## Ca3CoAl4O10 (calcium cobalt aluminum oxide) (space group Pca21)
r2SCAN+U results
Pugh's ratio B/G: 1.76
longitudinal elastic wave velocity (v_l): 7.40 km/s
transverse wave speed c_T: 4.21 km/s
average acoustic velocity: 4.68 km/s
Debye characteristic temperature: 596 K
κ_L,min: 1.6 W/(m K)

## Y4Ir3Ge (yttrium iridium germanide) (space group Pmm2)
r2SCAN meta-GGA results
remark: metallic, and in good metals electrons carry most of the heat
Pugh's ratio B/G: 3.37
longitudinal elastic wave velocity (v_l): 3.92 km/s
transverse wave speed c_T: 1.81 km/s
average acoustic velocity: 2.04 km/s
Debye characteristic temperature: 217 K
κ_L,min: 0.54 W/(m K)

## In3Sb5O12 (space group I-43m)
r2SCAN meta-GGA results
Pugh's ratio B/G: 2.23
longitudinal elastic wave velocity (v_l): 4.47 km/s
transverse wave speed c_T: 2.37 km/s
average acoustic velocity: 2.65 km/s
Debye characteristic temperature: 321 K
κ_L,min: 0.85 W/(m K)

## BaSi2-type strontium digermanide
r2SCAN meta-GGA results
Pugh's ratio B/G: 1.64
longitudinal elastic wave velocity (v_l): 3.73 km/s
transverse wave speed c_T: 2.16 km/s
average acoustic velocity: 2.40 km/s
Debye characteristic temperature: 238 K
κ_L,min: 0.50 W/(m K)